DFT results

With DFT-LDA, we obtain for RhMnSrAs2 [#22] a net magnetic moment μ of 0.00 μ_B/atom.